DFT results

Q: What does HSE06 hybrid DFT give for CsSnSe3 (P-1)?
A: The theoretical VBM–CBM gap is 2.09 eV.

Q: What does SG4 give for HgMoIr2 (P4/mmm)?
A: The volume per atom is 15.7 Å³/atom.

Q: What does r2SCAN meta-GGA give for orthorhombic AlAgZr (Cmcm, no. 63)?
A: The D(E) averaged from about 0.2 eV below to about 0.2 eV above E_F is 0.435 states/eV per atom.

Q: What does rVV10 give for a phosphorus dopant on a selenium site (site 6 of 9) in triclinic Sn3Ti2SSe9 (P1, no. 1) (1 in 18)?
A: The a-axis lattice constant is 3.760 Å, the cell length b is 6.998 Å, the lattice parameter c is 14.76 Å, the average bond length at the dopant site (3 nearest neighbors) is 2.653 Å and the lattice volume change on a per-atom basis is -1.276 %.

Task: estimate the GGA-PBEsol result for the (101) face of tetragonal Ga3NbZr4 (I4/mcm, no. 140) (4.7 Å film).
Answer: D(E) averaged from about 0.2 eV below to about 0.2 eV above E_F 0.852 states/eV per atom

Task: estimate the HSEsol result for the (101) surface of ScTiP (P4/nmm) (13.1 Å film).
Answer: theoretical VBM–CBM gap 0.00 eV

Q: What does r2SCAN meta-GGA give for a neutral vacancy on the rubidium sublattice in rhombohedral HgMnRb2Cl6 (R-3, no. 148) (30-atom cell, from the pure elements) (remark: not the ground state)?
A: The defect formation energy is 4.63 eV.

Task: estimate the r2SCAN meta-GGA result for a palladium dopant on a platinum site in tetragonal Al6PtSr (P4/mmm, no. 123) (1 in 4).
Answer: D(E) averaged from about 0.4 eV below to about 0.4 eV above E_F 0.271 states/eV per atom

Task: estimate the DFT-LDA result for a tungsten dopant on a hafnium site in hexagonal Ir3HfCa2 (P63/mmc, no. 194) (25% W).
Answer: D(E) averaged from about 0.4 eV below to about 0.4 eV above E_F 0.629 states/eV per atom

Q: What does HSE06 hybrid DFT give for a neutral vacancy on the tin sublattice in orthorhombic Ga2SnO4 (Ama2, no. 40) (42-atom cell, from the pure elements)?
A: The defect formation energy is 4.05 eV.

Task: estimate the HSE06 hybrid DFT result for the (010) face of monoclinic AlGa4AsSb4 (Cm, no. 8) (8.5 Å film).
Answer: electron affinity 3.78 eV

Task: estimate the HSE06+D3(BJ) result for 1T-palladium diselenide (P-3m1, no. 164) (remark: doubtful: it includes the strain energy of another functional's geometry).
Answer: formation enthalpy -0.33 eV/atom

Q: What does r2SCAN+rVV10 give for the (110) face of cubic AlNiPtMg (F-43m, no. 216) (12.8 Å film)?
A: The electron work function is 4.51 eV.

Q: What does HSE06 hybrid DFT give for a niobium dopant on a titanium site (site 2 of 3) in monoclinic ZnRu6Ti5 (C2/m, no. 12) (1 in 10)?
A: The D(E) averaged from about 0.4 eV below to about 0.4 eV above E_F is 0.313 states/eV per atom.

Q: What does r2SCAN meta-GGA give for an aluminum dopant on a platinum site in cubic Ag3Pt (Pm-3m, no. 221) (1 in 8)?
A: The energy of substitution is -0.30 eV.

Q: What does RS-DDH give for a neutral vacancy on the tellurium sublattice (site 1 of 3) in triclinic Al2HgSeTe3 (P1, no. 1) (35-atom cell)?
A: The theoretical largest energy gap near the Fermi level is 2.017 eV and the theoretical energy gap between occupied and unoccupied states is 2.017 eV.